Crystal & Symmetry & Theory & Result \\
\hline
Y2CoNi & Amm2 & r2SCAN & elastic stiffness C44 35.5 GPa; elastic stiffness C55 30.6 GPa; elastic stiffness C66 35.9 GPa \\
La$_4$NPTe$_2$ & P2/m, monoclinic & r2SCAN+rVV10 & CIELAB lightness L* 57; a* (CIELAB colour) -3; CIELAB b* -3; CIELAB chroma C* 4 \\